DFT results

Task: estimate the B3LYP result for Li4H4SeSO10 [P1] (remark: doubtful: it includes the strain energy of another functional's geometry).
Answer: mixing enthalpy with respect to P21 Li<sub>2</sub>H<sub>2</sub>SeO<sub>5</sub> and P21 Li<sub>2</sub>H<sub>2</sub>SO<sub>5</sub> 1.292 meV per atom